Computed values

| crystal | case | method | remark | result |
|---|---|---|---|---|
| amorphous SiO2 with 4.1 OH per nm² | reaction O-SiH3* + H2O → O-SiH2(OH)* + H2 (co-reactant's ligand exchange; following O-H* + SiH3(NiPr2) → O-SiH3* + HNiPr2; the grafted Si is bonded to one O of the surface), 1.45 nm² cell | transition-state theory on r2SCAN+rVV10 | this method missed its lab check on barriers; one patch of a glass that a learned potential made | log10 of the surface reaction rate constant in s⁻¹, starting from the adsorbed state, at 300 °C 1.5; log10 of the surface reaction rate constant in s⁻¹, starting from the adsorbed state, at 400 °C 2.7 |
| gas-phase dissociation RhMe(CO)⁺ → RhMe⁺ + CO | - | ωB97M-V//ωB97X-D3(BJ) | not checked against measurements; unsure, as CCSD(T) disagrees | 0 K dissociation energy 1.85 eV |